Simulation summary

CaCl2 (calcium dichloride) (Fm-3m, No. 225), +1% (001) biaxial strain by GW (G₀W₀@PBE) => calculated minimum direct energy gap 7.738 eV; vs measured: unstrained CaCl2 (Pnnm): band gap = 10.5 eV (single crystal, XPS and quantum yield)
ZnSnS2, atomically thin sheet by HSE06 => calculated minimum direct energy gap 2.802 eV